crystal  symmetry  system  functional  result
Ba2CaIn2P4  C2/m  -  r2SCAN+rVV10  calculated least direct gap 0.78 eV
BiMgO3  R3  -  r²SCAN  energy above hull 76 meV/atom; cohesive energy 4.28 eV/atom; density 7.41 g/cm³; formation energy with spin-orbit coupling -1.682 eV/atom
trirutile CoTa2O6  -  at 600 kelvin  r2SCAN+U  cubic forces at classical thermal displacements percent of harmonic 20; four phonon percent of heat carrying phonons scattering 21; tunnelling percent of conductivity 26
InTa3O9  P21/m  CB electrons  HSE06 + SOC  highest power factor over relaxation time (with a coefficient of at least 100 microvolt per K, 300 K) 4.5 ×10¹⁰ W/(m K² s)
delta′-NbN  -  CB electrons  HSE06 + SOC  Seebeck coefficient at 600 K (doping 1e+18 per cm³) 14 μV/K; Seebeck coefficient at 600 K (doping 1e+19 per cm³) 14 μV/K; Seebeck coefficient at 600 K (doping 1e+20 per cm³) 14 μV/K; Seebeck coefficient at 600 K (doping 1e+21 per cm³) 12 μV/K
ordered Mg0.2Cd0.8Se  I-4  -  r2SCAN+rVV10 and r2SCAN  largest longitudinal e 0.26 C/m²; largest longitudinal d 5.9 pC/N; largest shear d 10.2 pC/N; size of hydrostatic d 0.0 pC/N; largest longitudinal g 71.9 mV m/N; largest thickness coupling k2 1.0 %
AgAlSiTe4  I-4  holes  r2SCAN + SOC  Seebeck coefficient at 600 K (doping 1e+18 per cm³) 603 μV/K; Seebeck coefficient at 600 K (doping 1e+19 per cm³) 409 μV/K; Seebeck coefficient at 600 K (doping 1e+20 per cm³) 240 μV/K; Seebeck coefficient at 600 K (doping 1e+21 per cm³) 114 μV/K
K3Cu(CN)4  R3c  -  r²SCAN  highest polar longitudinal frequency 2143 cm-1
SrCaCo(PO4)2  P-1  at 300 kelvin  r2SCAN+U  cubic forces at classical thermal displacements percent of harmonic 14; four phonon percent of heat carrying phonons scattering 11; tunnelling percent of conductivity 20
Sc2GeSe  R-3m  -  r²SCAN  superconducting temperature at other mu star (0.10) 0.00 K; superconducting temperature at other mu star (0.16) 0.00 K
ordered Mg0.5Cd0.25Zn0.25Se  I-42m  holes  HSE06 + SOC  Seebeck coefficient at 900 K (doping 1e+18 per cm³) 712 μV/K; Seebeck coefficient at 900 K (doping 1e+19 per cm³) 514 μV/K; Seebeck coefficient at 900 K (doping 1e+20 per cm³) 320 μV/K; Seebeck coefficient at 900 K (doping 1e+21 per cm³) 148 μV/K
Ta8Rh  I4/mmm  -  r²SCAN  phonon energy below which half of the resistivity at 77 K lies 14 meV
Ba3OSe2  C2/c  -  r2SCAN+rVV10  isochoric specific heat at 298 K 0.244 J/(g K)
ZrFeRhAl  F-43m  -  r²SCAN  rms displacement along one axis at 0 K (Zr) 0.032 Å; rms displacement along one axis at 0 K (Fe) 0.039 Å; rms displacement along one axis at 0 K (Rh) 0.033 Å; rms displacement along one axis at 0 K (Al) 0.048 Å
Ta4Rh5Sb5  I-4  at 300 K  r²SCAN  cubic forces at classical thermal displacements percent of harmonic 12; four phonon percent of heat carrying phonons scattering 2; tunnelling percent of conductivity 1
MgSnTeO6  P-31c  -  r²SCAN  vibrational free energy (50 K) 75 meV/atom; vibrational free energy (100 K) 73 meV/atom; vibrational free energy (200 K) 66 meV/atom; vibrational free energy (298 K) 53 meV/atom; vibrational free energy (600 K) -23 meV/atom; vibrational free energy (1000 K) -179 meV/atom